{"formula": "Ti2WGe2", "sg": "P4/mbm", "case": "Zr substituting for Ti, 1 in 12", "xc": "r2SCAN meta-GGA", "mean density of states in a window of roughly ±0.4 eV centred on E_F [states/eV per atom]": 0.404}
{"formula": "P1 S1 U1", "sg": "#129", "lab value": "ordered moment = 1.6 μB (ZrSiS type, for U)", "xc": "DFT (PBEsol)", "mean density of states in a window of roughly ±0.4 eV centred on E_F [states/eV per atom]": 1.578, "spin polarisation near the Fermi level [%]": 59.04, "highest spin moment of any atom [μB]": 1.619}
{"formula": "intermetallic YRh3Cu2", "sg": "#191", "case": "La-on-Y substitution, 1 in 6", "xc": "DFT (PBEsol)", "mean density of states in a window of roughly ±0.4 eV centred on E_F [states/eV per atom]": 0.938}
{"formula": "Ni2As", "sg": "Fm-3m", "xc": "DFT (PBEsol)", "mean density of states in a window of roughly ±0.4 eV centred on E_F [states/eV per atom]": 0.802}
{"formula": "intermetallic Nb2Rh3Ni3", "sg": "#47", "xc": "AM05", "mean density of states in a window of roughly ±0.4 eV centred on E_F [states/eV per atom]": 0.643}
{"formula": "zirconium cobalt germanide Zr4Co7Ge6", "sg": "#229", "case": "neutral missing Ge atom, 34-atom cell", "xc": "r²SCAN+rVV10", "mean density of states in a window of roughly ±0.4 eV centred on E_F [states/eV per atom]": 0.584}
{"formula": "intermetallic SrMgPd2Ga", "sg": "#119", "case": "neutral missing Pd atom, 25-atom cell", "xc": "r2SCAN meta-GGA", "mean density of states in a window of roughly ±0.4 eV centred on E_F [states/eV per atom]": 0.453}
{"formula": "rubidium lithium vanadium chloride Rb2LiVCl6", "sg": "#166", "case": "Tl-on-Rb substitution (site 1 of 2), 1 in 8", "xc": "DFT (PBEsol)", "mean density of states in a window of roughly ±0.4 eV centred on E_F [states/eV per atom]": 0.401, "spin polarisation near the Fermi level [%]": 100, "total magnetic moment per cell [μB]": 8, "highest spin moment of any atom [μB]": 1.805}
{"formula": "titanium tungsten aluminum carbide Ti3WAl2C2", "sg": "#156", "case": "neutral missing C atom (next to 6 Ti), 32-atom cell", "xc": "mBEEF", "mean density of states in a window of roughly ±0.4 eV centred on E_F [states/eV per atom]": 0.467}
{"formula": "hafnium zirconium nitride Hf6Zr2N", "sg": "#225", "case": "W-on-Hf substitution, 1 in 24", "xc": "r²SCAN+SOC", "mean density of states in a window of roughly ±0.4 eV centred on E_F [states/eV per atom]": 1.007}
{"formula": "Nb2W2S5Se3", "sg": "P1", "case": "Sb substituting for Se (site 3 of 3), 1 in 6", "xc": "r²SCAN+SOC", "mean density of states in a window of roughly ±0.4 eV centred on E_F [states/eV per atom]": 0.523}
{"formula": "Hf3 S7 Se1 Ta1", "sg": "#156", "case": "Cl-on-S substitution (site 4 of 7), 1 in 28", "xc": "HSE06+D3(BJ)", "remark": "doubtful: the average over energy may be far from the value at the Fermi level itself, and can even change the other way", "mean density of states in a window of roughly ±0.4 eV centred on E_F [states/eV per atom]": 0.121}
{"formula": "intermetallic Ni2Cu7", "sg": "#162", "case": "neutral missing Ni atom, 27-atom cell", "xc": "DFT (PBEsol)", "mean density of states in a window of roughly ±0.4 eV centred on E_F [states/eV per atom]": 0.553}
{"formula": "TiAg2Al9", "sg": "P4/mmm", "case": "Ga substituting for Al (site 4 of 4), 11.1% Ga", "xc": "DFT (PBEsol)", "mean density of states in a window of roughly ±0.4 eV centred on E_F [states/eV per atom]": 0.418}
{"formula": "S1 Se7 Sn3 Ti1", "sg": "#6", "case": "Sb-on-Se substitution (site 3 of 7), 1 in 14", "xc": "rVV10", "mean density of states in a window of roughly ±0.4 eV centred on E_F [states/eV per atom]": 0.280}
{"formula": "intermetallic CrFe4Rh", "sg": "#216", "case": "Pd-on-Rh substitution, 1 in 4", "xc": "r2SCAN meta-GGA", "mean density of states in a window of roughly ±0.4 eV centred on E_F [states/eV per atom]": 0.905, "spin polarisation near the Fermi level [%]": 29.39, "total magnetic moment per cell [μB]": 62.05, "highest spin moment of any atom [μB]": 3.350}